formula	symmetry	method	volume [Å³ per atom]
InW$_3$O$_9$	P6mm	r2SCAN meta-GGA	14